Calculated properties

Crystal	Space group	Case	Functional	Result
orthorhombic PtBeMgO<sub>4</sub>	Pnma	-	r2SCAN	shear modulus 90 GPa; Young's modulus 229 GPa
rhombohedral RhIn<sub>9</sub>Te<sub>8</sub>	R-3	-	r2SCAN+rVV10	density 6.99 g/cm³; energy above competing phases 97 meV/atom; cohesive energy 3.11 eV/atom; states at Fermi level 0.26 per eV per atom
monoclinic nickel phosphorus trisulfide	C2/m	-	r2SCAN+rVV10	shear modulus 26 GPa; Young's modulus 64 GPa
rhombohedral TaAlCaSrO<sub>6</sub>	R3	-	HSE06	computed band gap 5.56 eV
rhombohedral Co<sub>4</sub>Fe<sub>3</sub>V	R-3m	-	r2SCAN	formation energy -0.17 eV per atom
rock-salt hafnium nitride	-	neutral hafnium-site vacancy	r2SCAN	energy of a vacancy of the least electronegative element 1.25 eV; change of the net moment by a vacancy 0.00 μB
monoclinic V<sub>4</sub>Ta<sub>2</sub>O<sub>13</sub>	C2/m	-	r2SCAN	formation energy -2.76 eV per atom
HfZrGe	P4/mbm	-	r2SCAN	volume 19.6 Å³ per atom
InAlOTe2	Cm	-	r2SCAN+rVV10	formation energy -0.99 eV per atom
monoclinic Mn<sub>5</sub>LiN<sub>6</sub>	C2/m	-	r2SCAN	volume 8.8 Å³ per atom
trigonal Ir<sub>3</sub>RuTe<sub>8</sub>	P-3m1	-	r2SCAN	density 9.39 g/cm³; energy above competing phases 107 meV/atom; cohesive energy 4.07 eV/atom; states at Fermi level 0.73 per eV per atom
trigonal NbNa<sub>2</sub>F<sub>6</sub>	P-31m	-	r2SCAN	shear modulus 24 GPa; Young's modulus 63 GPa